Simulation summary

Calculations on the recoil ejection of Ga(OH) from the surface of GaN(0001) with OH on three in four of the top Ga atoms and H2O on the rest (kick along the outward normal to the group Ga(OH) as a whole, which has 3 Ga-N bonds to the surface and whose Ga lies 2.34 Å below the highest atom, 1.05 nm² cell at 0 K, one trajectory after a recoil of 11.01 eV) with r2SCAN molecular dynamics yield a largest force drawing Ga(OH) back toward the surface of 5.90 eV/Å, a Δz(Ga(OH)) at peak force of 1.02 Å, a Ga(OH) desorption angle, measured from the normal as it comes clear of 26 deg, a translational kinetic energy of Ga(OH) parallel to the surface at the moment of escape of 0.15 eV, a rovibrational kinetic energy of Ga(OH) as it clears the surface of 0.33 eV and a slab kinetic energy as Ga(OH) clears the surface of 2.05 eV.